DFT results

compound	symmetry	case	method	remark	isotropic ⁷³Ge hyperfine constant [MHz]	⁷³Ge axial hyperfine parameter b (defined by A∥ = a + 2b) [MHz]
zincblende SiGe	-	V_Si–B_Si, an ordered alloy, charge 0, spin 1/2, about Cs symmetry, nucleus: Ge with 3 Si at 2.41 to 2.46 Å, 3.7 Å from the atom with the most spin, mean of 2 alike	PBEsol on HSE06 geometries	rough, as it's sensitive to the k-mesh; the isotropic part lacks core polarization	-31.8	-2.45
diamond-cubic Ge	Fd-3m	vacancy of Ge next to a vacancy of Ge, at the measured lattice, charge -2, spin 1, about C2h symmetry, nucleus: Ge with 4 Ge at 2.45 to 2.49 Å, 4.41 Å from the atom with the most spin, mean of 2 alike	HSE06	the ground state is unsure; probably depends on the cell's size; the isotropic part lacks core polarization	-5.48	-0.21